First-principles data

RaSr₃S₄ in Cmmm was studied in HSE, where its computed largest energy gap near the Fermi level equals 3.335 eV and its computed HOMO-LUMO energy gap ΔE_HL equals 3.335 eV.
Within r²SCAN, Pt₂Ni₃Al₅ in P4/mmm is found to have an a-axis length of 2.950 Å and a c of 14.72 Å.
Within MS-B86bl, ordered CdSe₀.₅Te₀.₅(0 1 0) surface in Cm (11.1 Å film) is found to have an electron affinity (EA) of 3.87 eV.
Ba₂PtAs₂ in C2/m was studied in HSE, where its computed bandgap equals 0.00 eV.
When In0.5Al0.5N (alloy, wurtzite, P63mc) is measured, the optical gap is 2.56 eV (film, sputtered on sapphire, degenerate n-type 10^20-10^21 cm-3, Burstein-Moss shifted). ordered In₀.₅Al₀.₅N in Pmn2₁ was studied in SG4, where its computed largest energy gap near the Fermi level equals 1.007 eV and its computed HOMO-LUMO energy gap ΔE_HL equals 1.007 eV.
ordered Ta₂W₂.₅Mo₀.₅(1 1 0) surface in P4/mmm (9.0 Å film) was studied in HSE, where its N(E) within ~0.2 eV of E_F equals 0.551 states/eV per atom.
Within GGA-PBEsol, the V_W⁰ defect (4-fold site) in potassium neodymium tungstate in C2/m (24-atom cell, from the pure elements) is found to have a formation enthalpy of 12.34 eV.
BaAl₂Si₂(1 0 1) surface in I4/mmm (16.0 Å film) was studied in GGA-PBEsol, where its work function equals 4.17 eV.